When the reaction O-H* + O-GeBr3* → (O)2GeBr2* + HBr (later ligand exchange; following O-H* + GeBr4 → O-GeBr3* + HBr; the grafted Ge is bonded to one O of the surface) on a-SiO2 slab with a surface OH concentration of 4.1 per nm² (1.45 nm² supercell) is calculated with r²SCAN+rVV10 (remark: one patch of a glass that a learned potential made), the newly formed Ge–O bond distance in the final state is 1.78 Å and the newly formed H–O bond distance in the final state is 0.97 Å.